HfN in Fm-3m, vacancy-mediated osmium diffusion, at a Hf lattice site with a paired Hf vacancy, rich limits bounded by the pure elements or by spontaneously forming vacancies, no competing compounds included by RPBE on r2SCAN geometries (remark: the same calculation in r2SCAN missed its lab check; diffusion in real samples may be far faster) => Q with thermal equilibrium vacancies (Hf-rich limit) 3.14 eV, Q with thermal equilibrium vacancies (N-rich limit) 2.37 eV
reaction Cu(P(CH3)3)(Cp)* + O* → Cu(P(CH3)3)* + cyclo[CH(O)CHCHCHCH]* on Cu(111) by optB88-vdW//rev-vdW-DF2 (remark: this method puts whole depositions too far uphill) => reaction energy with each species adsorbed separately 0.43 eV
uncovered, distorted (100) face of TaN in its cubic phase, Cl atom (bonded to Mo, and to Ta of the surface; Cl-Mo 2.44 Å, Cl-surface Ta 2.41 Å; one of 2 alike) of intact adsorbed MoCl5, adsorbed at an areal density of 0.65/nm² by r2SCAN+rVV10 (remark: the thin slab distorts; the surface is metastable, as it has a lower form; may be in another magnetic state) => height above the topmost non-hydrogen atom of the adsorbate-free surface 1.9 Å
the reaction chd* → cyclo[CH2CHCHCHCHCH]* + H* on Ru(0001) precovered with 0.6 cymene per nm², 1.59 nm² cell, chd: 1,3-cyclohexadiene, cymene: p-cymene by r2SCAN+rVV10//rev-vdW-DF2 (remark: the same calculation in rev-vdW-DF2 missed its lab check on clean surfaces' barriers; the top lies below the separated reactants or products) => transition-state energy relative to the adsorbed reactant -0.04 eV
CH3CH2CH2C* → CH3CH2CHC* + H* on Si-terminated HfSi(210) (b < c < a) by r2SCAN+rVV10//rev-vdW-DF2 (remark: the same calculation in rev-vdW-DF2 missed its lab check) => transition-state energy relative to the adsorbed reactant 0.60 eV
monolayer GeS (SnS type), at -2% biaxial strain, in a form that is relaxed from a start with the two planes slid opposite ways, and the metals close together between the chalcogens, on the polar form's lattice by DFT-r2SCAN (remark: not checked against measurements; the gap closes away from the polar form, so it's sensitive to the k-mesh) => energy difference ΔE relative to the polar phase 93.69 meV per 4-atom cell
interstitial O near the a-SiO2/a-InGaZnO4 interface, 1.8 Å inside a-SiO2 from interface 1, Si coordination number 2 (q = +2) and 2 (q = -2) by DFT-HSE06 (remark: one site in one model; includes a wider rearrangement of the stack; the defect moves or rebonds away from this site; not converged with the cell's size; an unsure charge correction; its depth differs with its charge; this method missed its lab check) => +2/0 trap level above the valence band edge of amorphous InGaZnO4 1.09 eV, (+2/0) charge transition level below the CBM of amorphous InGaZnO4 1.53 eV, +2/0 trap level above the valence band edge of amorphous SiO2 1.59 eV, (+2/0) charge transition level below the CBM of amorphous SiO2 5.88 eV
amorphous InGaZnO4 of low density (5.24 g/cm³), Zn atom (bonded to 3 O; to 4 O without the defect; 2.53 Å from the defect) at an O vacancy with one H 3.7 Å away (charge -1; as H on metal; the missing O was bonded to 1 In and 2 Zn; the metals nearest to the vacant site are In at 1.7 Å, Zn at 1.8 Å, Zn at 1.9 Å, Zn at 2.5 Å and Zn at 3.2 Å) by HSE06 on r2SCAN geometries (remark: such values missed their lab check; a learned potential made the glass; metals trap two of the electrons, and in HSE06 such forms are almost never as stable as charge +1) => ⁶⁷Zn C_Q 51.0 MHz
niobium cluster (n = 5) on a bare TiC(100) substrate, most stable horizontal arrangement by r2SCAN+rVV10 => closest Nb···Nb contact within the cluster 2.39 Å, nearest-neighbour distance to surface C 2.03 Å, total Bader charge of the cluster 2.01 e, μ_spin(cluster), Hirshfeld 1.5 μB, adhesion energy relative to the free cluster frozen in its supported geometry (positive = bound) 15.02 eV
amorphous Si2N2O surface with NH2, OH and NH densities of 1.7, 3.4 and 3.4 nm⁻², respectively, N atom (bonded to 2 C and Hf; accepting an H bond from N; one of 4 alike) of intact adsorbed Hf(NMe2)4, adsorbed at an areal density of 0.85/nm² by r2SCAN ΔSCF on r2SCAN+rVV10 geometries (remark: not checked against measurements; one small patch, and a learned potential made the glass; the surface is metastable, as it has a lower form) => N 1s core-electron binding energy shift (ΔCEBE) relative to N coordinated by 2 C and one Hf in the free TDMAH molecule -0.44 eV, N 1s core-level shift in the initial-state approximation, referenced to N bonded to 2 C and Hf in gas-phase Hf[N(CH3)2]4 0.40 eV, ΔBE_final-state(N 1s) vs. N bonded to 2 C and Hf in Hf(NMe2)4(g) -0.84 eV
amorphous Ru50Ti50 with one Ti atom replaced by Li, mean of the per-site values by PBEsol on r2SCAN geometries (remark: the same calculation in r2SCAN missed its lab check; a learned potential made the glass; only 1 site gave a value; sites were chosen for an easy hop of the host's atom) => relative activation energy for vacancy hopping vs Ti (barrier difference less binding) -0.28 eV
gas-phase ligand exchange SiH(N(CH3)2)3 + AlCl3 → SiHCl(N(CH3)2)2 + Al(N(CH3)2)Cl2 by r2SCAN-D4//ωB97X-D3(BJ) (remark: not checked against measurements) => molar reaction enthalpy ΔrH at T = 298 K 7.6 kJ mol⁻¹
ZrC in Fm-3m, Fe impurity, element-rich limits at μi = μi(pure element) or where a vacancy formation energy reaches zero, other compounds neglected by RPBE on r2SCAN geometries (remark: not checked against measurements) => equilibrium interstitial diffusion activation energy Q in the Zr-rich limit, measured from its lowest-energy site 2.37 eV, equilibrium interstitial diffusion activation energy Q in the C-rich limit, measured from its lowest-energy site 3.25 eV
Rh(C2H4)2Cp adsorbed on Rh(211) precovered with 7.9 NH per nm², periodic surface cell of 1.78 square nanometres by r2SCAN+rVV10//rev-vdW-DF2 (remark: the same calculation in rev-vdW-DF2 missed its lab check on clean surfaces; the slab's lower magnetic state isn't used; it binds differently on the clean surface) => weakening of adsorption relative to the clean surface (positive if weaker) 2.42 eV
ordered Hf0.5Zr0.5O2 in Pc, lanthanum on the zirconium site adjacent to interstitial hydrogen, polar orthorhombic phase, Hf and Zr in alternate (001) planes, charge -1, spin 1/2, about C1 symmetry, nucleus: O with 2 Zr at 2.02 to 2.24 Å, 1 Hf at 2.09 Å and 1 H at 2.12 Å, 2.24 Å from the atom with the most spin by DFT-HSE06 (remark: this charge is never the stable one) => ¹⁷O principal hyperfine coupling constant (smallest in magnitude) -3.93 MHz, intermediate-magnitude principal value of the ¹⁷O hyperfine tensor -4.33 MHz, ¹⁷O A-tensor eigenvalue of largest magnitude -12.2 MHz, core correction A1c to the ¹⁷O Fermi-contact hyperfine coupling 1.23 MHz
reaction MoH2Cp2* → MoHCp2* + H* on Mo(110) precovered with 6.8 O per nm², periodic surface cell of 1.75 square nanometres by RPBE//rev-vdW-DF2 (remark: an adsorbate's ring lies on the surface, and has nearly left its metal) => transition-state energy relative to the adsorbed reactant 0.17 eV
amorphous SiO2 with 4.1 Si-CH3 per nm², C atom (in a molecule with no bond to the surface; bonded to H and 2 C; one of 5 alike) of intact adsorbed benzaldehyde, coverage 0.69 per nm² by r2SCAN ΔSCF on r2SCAN+rVV10 geometries (remark: not checked against measurements; one small patch, and a learned potential made the glass; at best metastable, as a reacted form is lower) => core-level C 1s binding-energy shift (relative to C bonded to H and 2 C in gaseous benzaldehyde, a mean over 5 such atoms) -1.06 eV, initial-state part of the C 1s shift (relative to C bonded to H and 2 C in gaseous benzaldehyde, a mean over 5 such atoms) -0.19 eV, final-state (screening) part of the C 1s shift (relative to C bonded to H and 2 C in gaseous benzaldehyde, a mean over 5 such atoms) -0.87 eV
Cl adatom (single, isolated) on monolayer h-BN by DFT-PBEsol (remark: the same calculation in r2SCAN+rVV10 missed its lab check on barriers) => Ea for hopping along the fast-diffusion direction 0.216 eV
α-Al2O3, interstitial tantalum, μ_tot(q = +2) = 1 μB, μ_tot(q = +1) = 2 μB by DD-r2SCAN (remark: one charge is never the lowest (negative U); such values missed their lab check) => structural relaxation energy of the q = +2 state from the atomic positions of the q = +1 state 1.15 eV, Huang–Rhys factor on the q = +2 potential energy surface, starting from the q = +1 structure 17, effective phonon frequency ħΩ for charge state +2 in the +2/+1 configuration coordinate diagram 55 meV, structural relaxation energy of the q = +1 state from the atomic positions of the q = +2 state 1.17 eV, Huang–Rhys factor on the q = +1 potential energy surface, starting from the q = +2 structure 17, effective phonon frequency ħΩ for charge state +1 in the +2/+1 configuration coordinate diagram 57 meV
ZnSe (F-43m) with I on 3.12% of the Se sites (6.9×10²⁰ cm⁻³), periodic array of neutral dopants, at the undoped r2SCAN lattice, no spin-orbit coupling by LAK on r2SCAN geometries (remark: the same calculation in HSE06 missed its lab check; the sampled k-points may miss some valleys) => EF − E_VBM 3.408 eV, increase in the optical gap ΔEg,opt 1.209 eV, conduction-electron optical mass m_opt 0.403 m₀, Drude plasma frequency 1.53 eV
pristine Pt(111), ordered monolayer of the amine C12H27N (R-NH2 → RNH2*, R = dodecyl), molecules packed at 5 per nm², 1 to a cell by rev-vdW-DF2 (remark: not checked against measurements) => ΔE_rxn per molecule (vs uncoated surface + gas, negative if favourable) -1.83 eV, monolayer formation energy per unit area from the uncoated surface and the gas (negative if favourable) -9.1 eV/nm², work function of the bare surface 5.98 eV
AlH(CH3) on Al/Sc-terminated Al3Sc(111) with 2.5 Me-amd nm⁻² preadsorbed, 2.03 nm² cell, Me-amd: N,N'-dimethylacetamidinate by r2SCAN+rVV10//rev-vdW-DF2 (remark: the same calculation in rev-vdW-DF2 missed its lab check on clean surfaces; an adsorbed state may be short-lived; the clean surface's cell may differ in width) => weakening of adsorption relative to the clean surface (positive if weaker) 0.13 eV
hydroxylated MgO(111), with 13.1 bridging OH per nm², band of the rock of CH3 bonded to N (mixed with the antisymmetric N-C stretch of CH3 bonded to N; the 3rd highest in wavenumber of 3 such; 6 modes per cell) at the reacting site after the step O-H* + Hf(NMe2)4 → O-Hf(NMe2)3* + HNMe2, 0.9 nm² cell by DFT-PBEsol (remark: not checked against measurements; the product may have lower forms; rough, from few k-points) => in-plane IR intensity per cell (x + y) 9.2 km/mol
short-circuited Ru(0001)/Pca2_1-Hf0.5Zr0.5O2(111)/Ru(0001) heterostructure, 6 cation planes thick, ordered alloy, hcp Ru strained to fit the film, abrupt single-domain model, polarization counted from cubic fluorite, with Sc in place of all the outermost cations and 1/2 O removed for each outermost cation at its top interface, polarized away from the top interface by r2SCAN+rVV10 (remark: not checked against measurements) => Pz(mid-film structure) − Pz(cubic fluorite) at zero field 29.7 μC cm⁻², electric displacement field (D) at the film midplane 29.1 μC cm⁻², out-of-plane strain εzz in the middle of the film (vs. bulk at the same in-plane lattice constants) 0.0 %, bulk ⟨Δz⟩ (mean out-of-plane polar cation–anion offset) 0.17 Å